Calculated properties

Task: estimate the DFT (PBEsol) result for Ga2Pd2PtRh [Pmc21, orthorhombic].
Answer: E_form -0.59 eV/atom

Q: What does MACE-MPA-0 (machine-learned potential) give for In5As2Sb3 [Imm2]?
A: The E_form is -0.16 eV/atom.

Q: What does r2SCAN+D3(BJ) give for Al4GaB3P8 [Cm, monoclinic] (remark: doubtful: it includes the strain energy of another functional's geometry)?
A: The E_form is -0.36 eV/atom.

Q: What does MACE-MPA-0 (machine-learned potential) give for Nb8V2Mo [C2/m]?
A: The E_form is 0.00 eV/atom.

Task: estimate the r2SCAN meta-GGA result for TiUCsTe5 [Pmma, orthorhombic].
Answer: E_form -1.03 eV/atom

Q: What does HSE06 hybrid DFT give for Co2La3Ge4 [C2/m, monoclinic] (remark: doubtful: it includes the strain energy of another functional's geometry)?
A: The E_form is -0.59 eV/atom.

Task: estimate the r2SCAN+D3(BJ) result for AgRbO2 [C2/c, monoclinic].
Answer: E_form -0.75 eV/atom

Q: What does WC give for VNbCdO6 [Amm2, orthorhombic] (remark: doubtful: it includes the strain energy of another functional's geometry)?
A: The E_form is -2.13 eV/atom.

Q: What does r2SCAN meta-GGA give for Hg8Mg2SeS7Te2 [C2, monoclinic] (remark: doubtful)?
A: The E_form is -0.47 eV/atom.

Task: estimate the r2SCAN meta-GGA result for VNi3 [Pmmn].
Answer: E_form -0.22 eV/atom

Task: estimate the vdW-DF3-opt2 result for Pt3TiTa4 [Cmmm, orthorhombic] (remark: doubtful: it includes the strain energy of another functional's geometry).
Answer: E_form -0.52 eV/atom

Task: estimate the HSE06 hybrid DFT result for Pd3Ag5Pt2Nb2 [Cm, monoclinic].
Answer: E_form -0.18 eV/atom

Task: estimate the HSE06 hybrid DFT result for Mn2Co3NiAu2N [Fmm2] (remark: doubtful: it includes the strain energy of another functional's geometry).
Answer: E_form -0.08 eV/atom

Task: estimate the MS1 result for In2ScYN4 [C2/m, monoclinic] (remark: doubtful: it includes the strain energy of another functional's geometry).
Answer: E_form -0.78 eV/atom

Q: What does DFT-LDA give for Sc8C4N [R-3m, rhombohedral] (remark: doubtful: it includes the strain energy of another functional's geometry)?
A: The E_form is -0.82 eV/atom.

Task: estimate the PET-MAD-S 1.6+D3(BJ) (machine-learned potential) result for a freestanding sheet of Mo5Se8Te2 [Cm, monoclinic] (layer count 1).
Answer: E_form -0.57 eV/atom